Compound; System; Functional; Remark; Energy relative to the mean of the two neighbouring charge states (positive if this form is never stable) [eV]
a-InGaZnO4 obtained at a quenching rate of 270 K ps⁻¹; "O vacancy (charge +1; the missing O was bonded to 2 In and 1 Ga; nearest metals Ga at 1.8 Å, In at 2.0 Å, In at 2.5 Å, Ga at 3.5 Å and In at 3.5 Å)"; HSE06; "not checked against measurements; a learned potential made the glass"; 0.58